Compound, Space group, Case, Method, Result, expt.
ZnBeSi2O6, "C222, orthorhombic", -, "r²SCAN, Reuss's bound at 300 K", bulk modulus in the Reuss approximation at room temperature from the r2SCAN meta-GGA 138 GPa, -
Ba3PdGa5, P-62m, "wavelength: 633, thickness: 10", GGA-PBEsol, mean absorption cross section per unit volume of a small sphere in water at wavelengths from 700 to 1350 nm 6.1 μm² per μm³; ⟨ε_2^inter⟩ (λ = 800–2500 nm) 32.5, -
silver bismuth sulfide (AgBiS2), "C2/c, monoclinic", -, HSE, calculated energy band gap 1.43 eV, AgBiS2 (phase not stated): band gap = 0.9 eV (reflectivity)
potassium thallium gallium fluoride (KTl2GaF6), "Fm-3m, cubic", -, r²SCAN, crystal density 6.20 g/cm³; E_compound − E_competing phases 9 meV per atom; cohesive energy per atom 3.91 eV per atom, -
lead iodide (PbI2), "C2/m, monoclinic", -, r²SCAN+rVV10, crystal density 6.44 g/cm³; E_compound − E_competing phases 10 meV per atom; cohesive energy per atom 2.73 eV per atom, "PbI2 (P-3m1): cohesive energy = 2.02 eV per atom (heats of formation); PbI2 (hexagonal, layered, P-3m1): density = 6.2 g/cm³"
actinium aluminum hydride (AcAl2H), "P3m1, trigonal", "temperature: 300, bands: hse06, carriers: holes, doping: 19", "strained cells' levels (r²SCAN, without spin-orbit coupling)", hole deformation potential Ξ_h 3.1 eV, -
orthorhombic InS, "Pnnm, orthorhombic", -, optB86b-vdW, crystal density 5.18 g/cm³; E_compound − E_competing phases -19 meV per atom, density = 5.18 g/cm³
lithium rhodium boride (LiRh2B2), "I41/amd, tetragonal", -, r²SCAN, atomic volume 10.9 Å³/atom, -
Pt3P2S8, P-3m1, -, r²SCAN+D4, calculated energy band gap 2.13 eV, -
ReO2I2, "I4/mmm, tetragonal", -, PBEsol with the coupling to phonons, Sommerfeld coefficient 18.78 mJ/(mol K²), -
Sc-Mn-Ni compound ScMnNi2, "Fm-3m, cubic", -, r²SCAN, crystal density 6.44 g/cm³; E_compound − E_competing phases 37 meV per atom; cohesive energy per atom 4.50 eV per atom; DOS(E_F) 0.82 per eV per atom, -
potassium lithium beryllium fluoride (KLiBe2F6), "P42/n, tetragonal", -, "r²SCAN, on the structure from r²SCAN+rVV10, of the electrons alone, at long wavelengths", r2SCAN refractive index 1.305; r²SCAN-calculated refractive index anisotropy Δn 0.003, -